regular Si-Si bond with added H and F near the interface of nitrided SiO2 on Si(001), located in Si, interface 1 at a distance of 1.2 Å | HISS (remark: one site in one model; not checked against measurements) | E_pass with H2 and F2 molecules, EF at midgap of Si, negative means exothermic: -4.15 eV | passivation reaction energy (negative if exothermic) from HF (Fermi level at mid-gap of Si): -1.11 eV